Calculated properties

Task: estimate the SevenNet-0 (machine-learned potential) result for GaMo3B3 (space group Imm2) (remark: doubtful: the cell and its end members may not have kept one structure).
Answer: E_mix (ref. Mo3B4 and Mo3Ga4, both Immm) -37.22 meV per atom